r2SCAN + T-matrix and Boltzmann transport run on 4H-SiC, Rh_{Si} defect, 4H, hexagonal silicon site, +1 charge state, electron-phonon scattering neglected, isotropic average (remark: this method missed its lab check on dopants that give free carriers; the defect's scattering is probably a little low; rough, as it's largely extrapolated to long waves) finished: κ_lat(300 K) at a defect concentration of 1×10²¹ cm⁻³ = 62.6 W/(m·K)
r2SCAN + T-matrix and Boltzmann transport run on ZnInGaO4 [R3m], Sb_{Ga} defect, ordered model, charge q = 0, n_def = 1×10²⁰ cm⁻³ (remark: this method missed its lab check; the real, disordered material conducts heat much less well; rough, as an atom is too loosely held to be harmonic) finished: phonon thermal conductivity normal to the c-axis at 300 K = 15.5 W/(m·K), lattice contribution to the thermal conductivity in the c direction at 300 K = 12.0 W/(m·K)
r2SCAN + T-matrix and Boltzmann transport run on β-Ga2O3 [C2/m], Ge on Ga's site, tetrahedral Ga site, charge +1, no free-carrier scattering, 1e20 defects/cm³, averaged over directions (remark: this method missed its lab check on dopants that give free carriers; the defect's scattering is probably a little low) finished: lattice thermal conductivity κL at 300 K for a boundary mean free path of 20 nm = 5.95 W/(m·K), lattice thermal conductivity κL at 300 K for a boundary mean free path of 100 nm = 9.82 W/(m·K), lattice thermal conductivity κL at 300 K for a boundary mean free path of 1000 nm = 15.0 W/(m·K)
HSE06 (partly with r2SCAN force constants) + T-matrix and Boltzmann transport run on Si, Bi_{Si} defect, q = +1, without phonon-carrier scattering (remark: the same calculation in r2SCAN missed its lab check on dopants that give free carriers; rough, as it's largely extrapolated to long waves; from a small supercell, whose images affect the defect strongly) finished: κ_lat(300 K) at a defect concentration of 1×10²¹ cm⁻³ = 16.9 W/(m·K)
r2SCAN + T-matrix and Boltzmann transport run on AlN, Gd_{Al} defect, charge state 0, defect concentration 1×10²⁰ cm⁻³, orientational average (remark: this method missed its lab check) finished: lattice thermal conductivity κL at 300 K for a boundary mean free path of 20 nm = 28.7 W/(m·K), lattice thermal conductivity κL at 300 K for a boundary mean free path of 100 nm = 57.7 W/(m·K), lattice thermal conductivity κL at 300 K for a boundary mean free path of 1000 nm = 82.8 W/(m·K)
HSE06 (partly with r2SCAN force constants) + T-matrix and Boltzmann transport run on α-Al2O3 [R-3c], Be_{Al} defect, charge state -1, off-center Be, free-carrier scattering neglected, defect concentration 1×10²⁰ cm⁻³, directionally averaged (remark: the same calculation in r2SCAN missed its lab check on dopants that give free carriers; the defect's scattering is probably a little low) finished: lattice thermal conductivity κL at 300 K for a boundary mean free path of 20 nm = 11.5 W/(m·K), lattice thermal conductivity κL at 300 K for a boundary mean free path of 100 nm = 18.7 W/(m·K), lattice thermal conductivity κL at 300 K for a boundary mean free path of 1000 nm = 27.5 W/(m·K)
HSE06 (partly with r2SCAN force constants) + T-matrix and Boltzmann transport run on C [Fd-3m], N on C's site, charge +1, no free-carrier scattering (remark: the same calculation in r2SCAN missed its lab check on dopants that give free carriers) finished: phononic thermal conductivity at 300 K with 1 × 10¹⁷ defects per cubic centimeter = 2620 W/(m·K), lattice thermal conductivity at 300 K for a defect concentration of 1 × 10¹⁸ cm⁻³ = 2610 W/(m·K), 300 K lattice thermal conductivity at a defect density of 1E19 cm-3 = 2540 W/(m·K), phononic thermal conductivity at 300 K with 1 × 10²⁰ defects per cubic centimeter = 2160 W/(m·K), κ_lat(300 K) at a defect concentration of 1×10²¹ cm⁻³ = 1400 W/(m·K)